First-principles data

a-InGaZnO₄ model prepared by cooling at 3 K/ps, O atom (bonded to 1 In, 1 Ga and 1 Zn; 3.18 Å from the defect) at an O vacancy holding two H (charge +2; as one H on metal and a hydroxyl; the missing O was bonded to 3 In and 1 Zn; nearest metals In at 2.1 Å, In at 2.1 Å, In at 2.6 Å, Zn at 2.7 Å and Ga at 3.2 Å) by HSE06 on r²SCAN geometries (remark: such values missed their lab check; a learned potential made the glass) → quadrupole coupling C_Q of ¹⁷O 4.55 MHz